Calculations on Ba2Sb2O2Se3 (C2/m) with r2SCAN + SOC yield a r2SCAN gap with the coupling of 1.12 eV.

Calculations on C10H20O2 (P21, No. 4) with r2SCAN + SOC yield a r2SCAN gap with the coupling of 6.11 eV.

With r2SCAN + SOC, we obtain for NaP3O8 (C2/m, No. 12) a r2SCAN gap with the coupling of 5.45 eV.

Calculations on Os2Rb3Br9 (P63/mmc, No. 194) with r2SCAN + SOC yield a r2SCAN gap with the coupling of 0.58 eV.

With r2SCAN + SOC, we obtain for Li2RbAsI6 (R-3, No. 148) a r2SCAN gap with the coupling of 2.64 eV.

With r2SCAN + SOC, we obtain for ordered Rb0.5K0.5MgSb (P4mm, No. 99) a r2SCAN gap with the coupling of 1.43 eV.

Calculations on TiLiCsS3 (Cmcm, No. 63) with r2SCAN + SOC yield a r2SCAN gap with the coupling of 1.40 eV.

Calculations on HgCsBr2F (P21/m, No. 11) with r2SCAN + SOC yield a r2SCAN gap with the coupling of 2.43 eV.

Calculations on GeSeS (Pmm2, No. 25) with r2SCAN + SOC yield a r2SCAN gap with the coupling of 0.31 eV.

Calculations on Hg2Cs3Cl2F5 (I4/mmm, No. 139) with r2SCAN + SOC yield a r2SCAN gap with the coupling of 1.89 eV.

With r2SCAN + SOC, we obtain for CdTi(SO4)3 (R3c) a r2SCAN gap with the coupling of 2.81 eV.

With r2SCAN + SOC, we obtain for Zn2AsBr (I-42d, No. 122) a r2SCAN gap with the coupling of 1.72 eV.

Calculations on Sc2YNa3Te6 (C2/m, No. 12) with r2SCAN + SOC yield a r2SCAN gap with the coupling of 0.84 eV.

Calculations on C11H5AuCl2F5N (P-1, No. 2) with r2SCAN + SOC yield a r2SCAN gap with the coupling of 2.43 eV.

With r2SCAN + SOC, we obtain for Bi2S3O12 (C2/c, No. 15) a r2SCAN gap with the coupling of 3.61 eV.

With r2SCAN + SOC, we obtain for RbGeH (P21/m) a r2SCAN gap with the coupling of 0.81 eV.

Calculations on ordered BaW0.5Mo0.5O4 (I-4, No. 82) with r2SCAN + SOC yield a r2SCAN gap with the coupling of 4.60 eV.

With r2SCAN + SOC, we obtain for CrLi2PoO6 (R3, No. 146) a r2SCAN gap with the coupling of 1.59 eV.

With r2SCAN + SOC, we obtain for Rb6MoP4 (P63mc) a r2SCAN gap with the coupling of 0.78 eV.

With r2SCAN + SOC, we obtain for Sr4GeI4 (C2/m, No. 12) a r2SCAN gap with the coupling of 0.67 eV.

Calculations on SnCs2I2Cl4 (I4/mmm, No. 139) with r2SCAN + SOC yield a r2SCAN gap with the coupling of 1.34 eV.

With r2SCAN + SOC, we obtain for TaPaO5 (C2/c, No. 15) a r2SCAN gap with the coupling of 3.06 eV.

With r2SCAN + SOC, we obtain for BiSrCsBr6 (P312, No. 149) a r2SCAN gap with the coupling of 2.80 eV.

With r2SCAN + SOC, we obtain for C16H13CuIN2P (P-1, No. 2) a r2SCAN gap with the coupling of 2.09 eV.

With r2SCAN + SOC, we obtain for C14H18N4O4 (P21/c, No. 14) a r2SCAN gap with the coupling of 3.86 eV.

With r2SCAN + SOC, we obtain for YK3Sb2Te6 (C2/m, No. 12) a r2SCAN gap with the coupling of 1.51 eV.

With r2SCAN + SOC, we obtain for C11H9CdN7O4 (P-1, No. 2) a r2SCAN gap with the coupling of 3.01 eV.

With r2SCAN + SOC, we obtain for BaIr2P2 (P3221) a r2SCAN gap with the coupling of 0.13 eV.

With r2SCAN + SOC, we obtain for C22H24N2O6 (P-1) a r2SCAN gap with the coupling of 1.54 eV.

Calculations on Sn2PbSe2S (Fmm2, No. 42) with r2SCAN + SOC yield a r2SCAN gap with the coupling of 0.00 eV.

Calculations on Pb4Te3I2 (C2/m, No. 12) with r2SCAN + SOC yield a r2SCAN gap with the coupling of 0.55 eV.

Calculations on ZnBeSe2 (I-42d) with r2SCAN + SOC yield a r2SCAN gap with the coupling of 3.04 eV.